| compound | case | functional | remark | result |
|---|---|---|---|---|
| interstitial C at the Σ3 (112)[1-10] symmetric tilt grain boundary in L12 Al3Sc | with 1.22 solute atoms per square nanometre | DFT-r2SCAN | - | closest C-Al approach 1.98 Å; closest C-Sc approach 2.18 Å; normal expansion relative to the clean grain boundary 0.02 Å |
| C in an interstitial site of the Σ3 (111)[1-10] symmetric tilt boundary of CsCl-type RuAl | with 3.24 solute atoms per square nanometre | DFT-r2SCAN | the solute's site lies off the boundary plane | closest C-Al approach 1.98 Å; closest C-Ru approach 1.98 Å; QTAIM (Bader) atomic charge of the C solute -1.55 e; normal expansion relative to the clean grain boundary 0.19 Å |